HfTi3C2Sb2 (P3m1), 121Sb Mössbauer spectrum / r2SCAN / average isomer shift relative to InSb 0.06 mm/s
ZnBaSb₂ (Pnma, #62), Sb-121 Mossbauer data / r²SCAN+rVV10 / average isomer shift relative to InSb -0.18 mm/s
Ca₁₀Sb₄O₃ (I4/mmm, #139), Sb-121 Mossbauer data / r2SCAN / average isomer shift relative to InSb 1.91 mm/s
Sn₄Sb₃Se (Cmmm, #65), Sb-121 Mossbauer data / r²SCAN+rVV10 / average isomer shift relative to InSb -0.98 mm/s
Sr₄Sb₂O (P2₁/m, #11), Sb-121 Mossbauer data / r²SCAN+rVV10 / average isomer shift relative to InSb 1.30 mm/s
Cs₄Sb₂O₅ (Cm, #8), Sb-121 Mossbauer data / r²SCAN+rVV10 / average isomer shift relative to InSb 0.63 mm/s
FeCrSb₄ (P2/m, #10), Sb-121 Mossbauer data / r2SCAN / average isomer shift relative to InSb -0.49 mm/s
K₃CsSb₂O₅ (Cm, #8), Sb-121 Mossbauer data / r2SCAN / average isomer shift relative to InSb 0.36 mm/s